Calculated properties

harmonic transition-state theory on r²SCAN+rVV10//rev-vdW-DF2 run on the reaction Mo(Cp)* + O* → Mo* + cyclo[CH(O)CHCHCHCH]* on Mo(110) (remark: the same calculation in rev-vdW-DF2 missed its lab check on barriers; the saddle has no imaginary mode on a rigid slab; the saddle is only one stage's, and another may be higher; a lower path, on which other bonds change too, may exist; the barrier may be far too high, as the path may not begin at the reactant's lowest pose; DFT didn't follow the whole path) finished: common logarithm of the rate constant of the forward reaction in s⁻¹ per site, at 200 °C and unit coverages = -13.7, common logarithm of the rate constant of the forward reaction in s⁻¹ per site, at 300 °C and unit coverages = -9.2, common logarithm of the rate constant of the forward reaction in s⁻¹ per site, at 400 °C and unit coverages = -6.1, log10 of the backward rate constant in site⁻¹ s⁻¹ at 300 °C and unit coverages = 6.4
harmonic transition-state theory on optB88-vdW//rev-vdW-DF2 run on decomposition of surface-bound CH3CH(CH3)N to surface-bound CH3C(CH3)N and hydrogen adatom on Cu(111) (remark: the same calculation in rev-vdW-DF2 missed its lab check on barriers) finished: 200 °C forward rate constant, log10(k/s⁻¹) = 3.7, 300 °C forward rate constant, log10(k/s⁻¹) = 5.4, 400 °C forward rate constant, log10(k/s⁻¹) = 6.6, log10 of the backward rate constant in site⁻¹ s⁻¹ at 300 °C and unit coverages = 3.0
harmonic transition-state theory on r²SCAN+rVV10//rev-vdW-DF2 run on the reaction SiH2Cl2* → SiHCl2* + H* on Si-terminated MnP-type RhSi(011) (axes b < a < c) (remark: the same calculation in rev-vdW-DF2 missed its lab check on barriers) finished: 200 °C forward rate constant, log10(k/s⁻¹) = 12.1, 300 °C forward rate constant, log10(k/s⁻¹) = 12.0, 400 °C forward rate constant, log10(k/s⁻¹) = 12.0, log10 of the backward rate constant in site⁻¹ s⁻¹ at 300 °C and unit coverages = 0.7, log10 of the reactive sticking coefficient at 300 °C = -0.1
harmonic transition-state theory on rev-vdW-DF2 run on reaction Co(EtCp)* → Co(cyclo[C(CHCH3)CHCHCHCH])* + H* on Co(0001) (remark: this method missed its lab check on barriers; the barrier may be too low, as DFT didn't follow the whole path) finished: 200 °C forward rate constant, log10(k/s⁻¹) = 4.8, 300 °C forward rate constant, log10(k/s⁻¹) = 6.1, 400 °C forward rate constant, log10(k/s⁻¹) = 7.0, log10 of the backward rate constant in site⁻¹ s⁻¹ at 300 °C and unit coverages = 6.2
harmonic transition-state theory on RPBE//rev-vdW-DF2 run on the reaction SiHF* → SiH* + F* on Si-terminated TaSi2(10-12) (remark: the surface itself rearranges) finished: 200 °C forward rate constant, log10(k/s⁻¹) = 5.7, 300 °C forward rate constant, log10(k/s⁻¹) = 6.9, 400 °C forward rate constant, log10(k/s⁻¹) = 7.8, log10 of the backward rate constant in site⁻¹ s⁻¹ at 300 °C and unit coverages = 5.8
harmonic transition-state theory on r²SCAN+rVV10//rev-vdW-DF2 run on dissociation of adsorbed Ru(C2H5)F4 into adsorbed RuF4 and C2H5 on the Al-terminated RuAl(100) surface (remark: the same calculation in rev-vdW-DF2 missed its lab check on barriers; only an estimate, as no saddle converged) finished: 200 °C forward rate constant, log10(k/s⁻¹) = -2.7, 300 °C forward rate constant, log10(k/s⁻¹) = 0.2, 400 °C forward rate constant, log10(k/s⁻¹) = 2.3, log10 of the backward rate constant in site⁻¹ s⁻¹ at 300 °C and unit coverages = -1.4
harmonic transition-state theory on optB88-vdW//rev-vdW-DF2 run on H abstraction from adsorbed cyclo[CCHCHCHCHCH] giving adsorbed cyclo[CCCHCHCHCH] and adsorbed H on Si-terminated C54-TiSi2(111) (remark: the same calculation in rev-vdW-DF2 missed its lab check on barriers) finished: 200 °C forward rate constant, log10(k/s⁻¹) = 0.7, 300 °C forward rate constant, log10(k/s⁻¹) = 2.8, 400 °C forward rate constant, log10(k/s⁻¹) = 4.3, log10 of the backward rate constant in site⁻¹ s⁻¹ at 300 °C and unit coverages = 1.3
harmonic transition-state theory on optB88-vdW//rev-vdW-DF2 run on the reaction CH3CH(CH)NCHCNC(CH2)CH2* → CH3CH(C)NCHCNC(CH2)CH2* + H* on Ni(111) (remark: the same calculation in rev-vdW-DF2 missed its lab check on barriers) finished: 200 °C forward rate constant, log10(k/s⁻¹) = 7.6, 300 °C forward rate constant, log10(k/s⁻¹) = 8.6, 400 °C forward rate constant, log10(k/s⁻¹) = 9.2, log10 of the backward rate constant in site⁻¹ s⁻¹ at 300 °C and unit coverages = 6.9
harmonic transition-state theory on RPBE//rev-vdW-DF2 run on the reaction CH3C(C)CHC(C)CH3* → CH3C(C)CHCCH3* + C* on Ru(0001) finished: 200 °C forward rate constant, log10(k/s⁻¹) = -4.0, 300 °C forward rate constant, log10(k/s⁻¹) = -1.0, 400 °C forward rate constant, log10(k/s⁻¹) = 1.1, log10 of the backward rate constant in site⁻¹ s⁻¹ at 300 °C and unit coverages = 3.8
harmonic transition-state theory on r²SCAN+rVV10//rev-vdW-DF2 run on dissociation of cyclo[CH(O)CH2CH2CHCHCH2CH2CH]* into COD* and O* on the Ir(111) surface, cod: 1,5-cyclooctadiene (remark: the same calculation in rev-vdW-DF2 missed its lab check on barriers) finished: 200 °C forward rate constant, log10(k/s⁻¹) = 1.5, 300 °C forward rate constant, log10(k/s⁻¹) = 3.6, 400 °C forward rate constant, log10(k/s⁻¹) = 5.1, log10 of the backward rate constant in site⁻¹ s⁻¹ at 300 °C and unit coverages = 1.2
harmonic transition-state theory on rev-vdW-DF2 run on breakdown of CHCHCO already adsorbed on rhodium (211) into C2H2* and CO* (remark: this method missed its lab check on barriers) finished: 200 °C forward rate constant, log10(k/s⁻¹) = 9.1, 300 °C forward rate constant, log10(k/s⁻¹) = 9.8, 400 °C forward rate constant, log10(k/s⁻¹) = 10.4, log10 of the backward rate constant in site⁻¹ s⁻¹ at 300 °C and unit coverages = -0.6
harmonic transition-state theory on rev-vdW-DF2 run on Al(CH3)Br_ads → Al(CH3)_ads + Br_ads on aluminum-terminated Al3Ti(110) (remark: this method missed its lab check on barriers) finished: 200 °C forward rate constant, log10(k/s⁻¹) = 11.0, 300 °C forward rate constant, log10(k/s⁻¹) = 11.3, 400 °C forward rate constant, log10(k/s⁻¹) = 11.5, log10 of the backward rate constant in site⁻¹ s⁻¹ at 300 °C and unit coverages = 12.3
harmonic transition-state theory on optB88-vdW//rev-vdW-DF2 run on reaction Cu(cod)* → Cu(cyclo[CH2CH2CHCHCH2CHCHCH])* + H* on Al-terminated θ-CuAl2(001), cod: 1,5-cyclooctadiene (remark: the same calculation in rev-vdW-DF2 missed its lab check on barriers; the barrier may be too low, as DFT didn't follow the whole path) finished: 200 °C forward rate constant, log10(k/s⁻¹) = 1.7, 300 °C forward rate constant, log10(k/s⁻¹) = 3.9, 400 °C forward rate constant, log10(k/s⁻¹) = 5.4, log10 of the backward rate constant in site⁻¹ s⁻¹ at 300 °C and unit coverages = 3.3
harmonic transition-state theory on optB88-vdW//rev-vdW-DF2 run on reaction Al(CH3CH(CH3)O)(CH3)2* → Al(CH3CH(CH3)O)(CH3)* + CH3* on Al-terminated γ-TiAl(110) (remark: the same calculation in rev-vdW-DF2 missed its lab check on barriers) finished: 200 °C forward rate constant, log10(k/s⁻¹) = 12.6, 300 °C forward rate constant, log10(k/s⁻¹) = 12.6, 400 °C forward rate constant, log10(k/s⁻¹) = 12.6, log10 of the backward rate constant in site⁻¹ s⁻¹ at 300 °C and unit coverages = 11.4, log10 of the reactive sticking coefficient at 300 °C = 0.0
harmonic transition-state theory on RPBE//rev-vdW-DF2 run on the reaction Mo(NH)(CO)2* → Mo(CO)2* + NH* on Mo/N-terminated β-Mo2N(001) finished: 200 °C forward rate constant, log10(k/s⁻¹) = 5.5, 300 °C forward rate constant, log10(k/s⁻¹) = 6.9, 400 °C forward rate constant, log10(k/s⁻¹) = 7.8
harmonic transition-state theory on optB88-vdW//rev-vdW-DF2 run on surface reaction Si2H6* + Cl* → SiH3SiH2* + HCl* on the Si-terminated (112) surface of tetragonal WSi2 (remark: the same calculation in rev-vdW-DF2 missed its lab check on barriers; a lower path, on which other bonds change too, may exist) finished: common logarithm of the rate constant of the forward reaction in s⁻¹ per site, at 200 °C and unit coverages = -3.1, common logarithm of the rate constant of the forward reaction in s⁻¹ per site, at 300 °C and unit coverages = -0.5, common logarithm of the rate constant of the forward reaction in s⁻¹ per site, at 400 °C and unit coverages = 1.4, log10 of the backward rate constant in site⁻¹ s⁻¹ at 300 °C and unit coverages = 4.7
harmonic transition-state theory on optB88-vdW//rev-vdW-DF2 run on the reaction Sc(Me-amd)3* → Sc(Me-amd)2* + Me-amd* on Al/Sc-terminated Al3Sc(111), Me-amd: N,N'-dimethylacetamidinate (remark: the same calculation in rev-vdW-DF2 missed its lab check on barriers) finished: 200 °C forward rate constant, log10(k/s⁻¹) = 10.3, 300 °C forward rate constant, log10(k/s⁻¹) = 10.6, 400 °C forward rate constant, log10(k/s⁻¹) = 10.8, log10 of the backward rate constant in site⁻¹ s⁻¹ at 300 °C and unit coverages = 7.3, log10 of the reactive sticking coefficient at 300 °C = 0.0
harmonic transition-state theory on r²SCAN+rVV10//rev-vdW-DF2 run on Mo(OH)_ads → MoO_ads + H_ads on silicon-terminated Mo5Si3(110) (remark: the same calculation in rev-vdW-DF2 missed its lab check on barriers; the barrier may be too low, as DFT didn't follow the whole path) finished: 200 °C forward rate constant, log10(k/s⁻¹) = 0.9, 300 °C forward rate constant, log10(k/s⁻¹) = 2.9, 400 °C forward rate constant, log10(k/s⁻¹) = 4.4, log10 of the backward rate constant in site⁻¹ s⁻¹ at 300 °C and unit coverages = 1.4
harmonic transition-state theory on r²SCAN+rVV10//rev-vdW-DF2 run on the reaction Ru(tmm)(CO)3* → Ru(CH2C(CH)CH2)(CO)3* + H* on Ru/Si-terminated CsCl-type RuSi(110) precovered with 2.4 tmm per nm², 1.7 nm² cell, tmm: trimethylenemethane (remark: the same calculation in rev-vdW-DF2 missed its lab check on clean surfaces' barriers; may be too fast, as any rise to the separated fragments isn't counted) finished: 200 °C forward rate constant, log10(k/s⁻¹) = 1.1, 300 °C forward rate constant, log10(k/s⁻¹) = 3.0, 400 °C forward rate constant, log10(k/s⁻¹) = 4.4, log10 γ (reaction probability per gas-phase collision with the surface, no blocking by the layer, 300 °C) = -8.7
harmonic transition-state theory on optB88-vdW//rev-vdW-DF2 run on cyclo[CH2CH2CH2CH2CH]* ⟶ cyclo[CH2CH2CH2CHCH]* + H* on NbSi2(10-12) with Si termination (remark: the same calculation in rev-vdW-DF2 missed its lab check on barriers) finished: 200 °C forward rate constant, log10(k/s⁻¹) = 1.9, 300 °C forward rate constant, log10(k/s⁻¹) = 3.8, 400 °C forward rate constant, log10(k/s⁻¹) = 5.2, log10 of the backward rate constant in site⁻¹ s⁻¹ at 300 °C and unit coverages = 4.9
harmonic transition-state theory on RPBE//rev-vdW-DF2 run on CH3I_ads → CH3_ads + I_ads on silicon-terminated NiSi2(111) (remark: the reactant is unbound in this method, so this means little) finished: 200 °C forward rate constant, log10(k/s⁻¹) = 4.0, 300 °C forward rate constant, log10(k/s⁻¹) = 5.4, 400 °C forward rate constant, log10(k/s⁻¹) = 6.3
harmonic transition-state theory on optB88-vdW//rev-vdW-DF2 run on Ti(NH)F* → TiNF* + H* on N/Ti-terminated TiN(100) (remark: the same calculation in rev-vdW-DF2 missed its lab check on barriers; the barrier may be too low, as DFT didn't follow the whole path) finished: 200 °C forward rate constant, log10(k/s⁻¹) = 2.7, 300 °C forward rate constant, log10(k/s⁻¹) = 4.4, 400 °C forward rate constant, log10(k/s⁻¹) = 5.6, log10 of the backward rate constant in site⁻¹ s⁻¹ at 300 °C and unit coverages = 11.7
harmonic transition-state theory on r²SCAN+rVV10//rev-vdW-DF2 run on reaction Si2* → 2 Si* on Si-terminated IrSi(011) (axes b < a < c) (remark: the same calculation in rev-vdW-DF2 missed its lab check on barriers) finished: 200 °C forward rate constant, log10(k/s⁻¹) = 10.0, 300 °C forward rate constant, log10(k/s⁻¹) = 10.5, 400 °C forward rate constant, log10(k/s⁻¹) = 10.8, log10 of the backward rate constant in site⁻¹ s⁻¹ at 300 °C and unit coverages = 8.3
harmonic transition-state theory on optB88-vdW//rev-vdW-DF2 run on the reaction AlFI* → AlF* + I* on Al/Ni-terminated NiAl(110) (remark: the same calculation in rev-vdW-DF2 missed its lab check on barriers) finished: 200 °C forward rate constant, log10(k/s⁻¹) = 10.6, 300 °C forward rate constant, log10(k/s⁻¹) = 11.0, 400 °C forward rate constant, log10(k/s⁻¹) = 11.3, log10 of the backward rate constant in site⁻¹ s⁻¹ at 300 °C and unit coverages = 10.9